Au2CdPbS4 (Pmn21) / PET-OMat-S (machine-learned potential) / frequency of the lowest Γ-point optical mode (negative values denote imaginary frequencies): 25.65 cm^-1
MgGa2Se3Te (P1), P1 ordered phase, 42% dissimilar pairs / PBEsol / harmonic average of the effective mass of holes over crystal directions: 0.371 m0 / energy per atom referenced to the P1-ordered phase with 50% unlike pairs: 3.586 meV/atom
Na4Li4HfTiO8 (P-1) / HSE06 / calculated band gap: 4.5 eV
CsSiH (P21/m) / r2SCAN / frequency of the lowest Γ-point optical mode (negative values denote imaginary frequencies): 50.25 cm^-1
MgTiHgGa (Pmmm) / HSE06 (remark: doubtful: it includes the strain energy of another functional's geometry) / enthalpy of formation: -0.2 eV atom⁻¹
V2GaC (R-3m) / PET-MAD-S 1.6 (machine-learned potential) (remark: without LO-TO splitting) / ω_max(Γ): 699 cm^-1
CuNbO3 (P21/c), -0.8% (100) biaxial strain / MACE-MPA-0 (machine-learned potential) / strain energy: 0.792 meV/atom / half-trace of the in-plane stress tensor (compression negative): -1.373 GPa
Cu2CdGeTe4 (I-4), -4.5% (001) biaxial strain, out-of-plane dimension fixed / HSEsol / calculated band gap: 0.4 eV
V2CAs2 (R-3m), -0.75% biaxial strain in the (0001) plane / r²SCAN+D3(BJ) / a: 2.947 Å / cell parameter along the c axis: 28.79 Å / density ρ: 6.070 g cm⁻³ / average nearest-neighbor distance: 2.248 Å / shortest As–neighbor distance in the first coordination shell: 2.580 Å / longest As–neighbour distance in the first coordination sphere: 2.580 Å
CBrN (Imm2) / HSE03 / calculated Eg^dir: 6.320 eV / harmonic average of the effective mass of holes over crystal directions: 1.590 m0
Ga4AlSb5 (Cm), +0.8% biaxial strain in the (11-20) plane / PBEsol / cell volume per atom: 29 Å3/atom
BaRhIrSn2 (I-4m2) / PBEsol+DMFT / long-time d-shell moment in the paramagnet (maximum over sites): 0.041 Bohr magnetons / largest unscreened (instantaneous) d-shell local moment: 1.137 Bohr magnetons / quasi-particle mass in units of the bare band mass: 1.044
Cd2HgZnS4 (Pm), Pm order with 46% unlike pairs / PBEsol / cell volume per atom: 23 Å3/atom
HfTaW2Ge2 (P4mm), in the HfTaV2Ge2 lattice / PET-OMAD-S (machine-learned potential) / elastic tensor component C11: 315.9 GPa / elastic tensor component C12: 384.1 GPa / elastic tensor component C13: 130.0 GPa / elastic tensor component C33: 471.2 GPa / elastic tensor component C44: 64.32 GPa
Mg3Sn2ZnO6 (P4mm), at 1.5 GPa / DD-r²SCANH / calculated band gap: 3.1 eV
TiAgCo2 (P4/mmm) / PBEsol / incompressibility: 194 GPa